First-principles data

ring-C6 adsorbed on Al-terminated Al3Ti(110), ring-C6: a ring of bare carbon atoms by rev-vdW-DF2 (remark: the surface itself rearranges) → work function change on adsorption (one adsorbate per 1.4 nm²) -0.14 eV, highest harmonic wavenumber of the adsorbate 1258 cm-1
acetylacetone (enol) adsorbed on bare Ti(0001), coverage 0.84 per nm², intact by r²SCAN+rVV10 (remark: the slab's magnetism is unchecked; the slab's magnetism is probably much exaggerated; at best metastable, as a reacted form is lower in r2SCAN+rVV10) → work function change on adsorption -0.70 eV, magnitude of the adsorbate's Hirshfeld spin moment 0.38 μB
C₅H₅N on bare Al(111), coverage 0.91 per nm², intact by r²SCAN+rVV10 → work function change on adsorption -1.38 eV